Task: estimate the GGA-PBEsol result for Ac2HfN2Te2 in I4/mmm.
Answer: B0 79 GPa